- Sn7S2Se2Te3 (No. 12), constrained to the Pb7S2Se2Te3 lattice: PBEsol softest optical mode frequency at q = 0 (negative if unstable) -69.13 1/cm